DFT results

N adatom on fcc Ir(110), one per surface cell, surface cell area 125 Å² | r2SCAN meta-GGA | mean Ir-N bond length between added atoms and the substrate 1.83 Å